Calculated properties

formula, space group, system, functional, remark, result
(O2)_i in amorphous In–Ga–Zn–O (In:Ga:Zn = 1:1:2), -, averaged over void-adjacent sites, HSE06 (relaxed in HSE06) + transition-state theory with r²SCAN prefactors, a learned potential made the glass; not checked against measurements; it may sooner change its charge at most sites; a lower hop is often missed; one hop doesn't show how mobile it is, "log10 of the per-second rate of O2 relocation over the lowest barrier, 0 charge state, 100 °C -12.0; log10 of the per-second rate of O2 relocation over the lowest barrier, 0 charge state, 250 °C -5.1; log10 of the per-second rate of O2 relocation over the lowest barrier, 0 charge state, 400 °C -1.2"
diamond cubic silicon, "Fd-3m, no. 227", "complex of manganese in an interstitial position and substitutional gold, charge -1, spin 5/2, about C3v symmetry, nucleus: Si with 3 Si at 2.32 Å and 1 Au at 2.33 Å, 4.84 Å from the atom with the most spin", HSE, sensitive to the k-mesh, net unpaired spin inside the atomic Voronoi polyhedron -0.012 electrons; s-projected spin magnetization within the atom's PAW sphere -0.002 electrons; p contribution to the site's PAW-sphere spin magnetisation -0.005 electrons; d-orbital spin population in the atom's PAW sphere 0.001 electrons
the reaction CH3Br* → CH3* + Br* on Si/Ti-terminated C54-TiSi2(131) (axes a < b < c), -, -, r²SCAN+rVV10//rev-vdW-DF2, the same calculation in rev-vdW-DF2 missed its lab check, activation barrier relative to the adsorbed reactant 0.53 eV; transition-state energy relative to the gas-phase reactant -0.53 eV
C, Fd-3m, "Ge on C's site at the Lomer edge dislocation, Burgers vector 1/2⟨110⟩, line along ⟨110⟩, glide plane (001), core structure: 5/7 ring, one defect per 10.1 Å of line", r²SCAN, the crystal between the cell's cores is strongly sheared, "shortest interatomic distance from Ge in the bulk crystal (charge state 0) 1.77 Å; Löwdin atomic charge on Ge in the bulk (q = 0) 1.05 e; relaxation volume in the bulk, charge state 0 11.0 Å³"
reaction Ti(N(CH3)2)4* → Ti(CH3NCH2)(N(CH3)2)3* + H* on Si/Ti-terminated Ti5Si3(0001), -, -, RPBE//rev-vdW-DF2, the program warned about an electronic state, activation barrier relative to the adsorbed reactant 0.99 eV; transition-state energy relative to the gas-phase reactant 0.47 eV
"hydroxylated monoclinic HfO2(-111), with 2.3 terminal OH and 2.3 bridging OH per nm²", -, "band of the twist of CH2 bonded to Al and C (mixed with the rock of CH3 bonded to C; one mode per cell) at the reacting site after the step O-H* + AlEt3 → O-AlEt2* + C2H6, 1.3 nm² cell", GGA-PBEsol, "not checked against measurements; the product may have lower forms; rough, from few k-points", "absolute IR intensity A per cell (E ∥ surface, both directions summed) 2.8 km/mol"
"amorphous mixed oxide of indium, gallium and zinc in the atomic proportions 2:1:3", -, "O atom (bonded to 2 In and 2 Zn; 2.72 Å from the defect) at an O vacancy holding one H (charge -1; as H on metal; the missing O was bonded to 3 In and 1 Zn; nearest metals In at 2.0 Å, Zn at 2.4 Å, In at 2.4 Å, In at 2.5 Å and Zn at 2.9 Å)", HSE06 on r²SCAN geometries, "such values missed their lab check; a learned potential made the glass; metals trap two of the electrons, and in HSE06 such forms are almost never as stable as charge +1; includes a lasting rearrangement of the glass", ¹⁷O NMR quadrupolar coupling parameter C_Q 2.86 MHz
LaCu2Si2, "I4/mmm, no. 139", "(001)-oriented single crystal, current direction [100], completely diffuse boundary scattering at the surfaces", r²SCAN + a Boltzmann size-effect model, not checked against measurements; its bulk resistivity comes from a calculation that missed its lab check, square-wire resistivity at 295 K and 5 nm linewidth 48.6 micro-ohm cm; square-wire resistivity at 295 K and 10 nm linewidth 30.5 micro-ohm cm; square-wire resistivity at 295 K and 20 nm linewidth 21.3 micro-ohm cm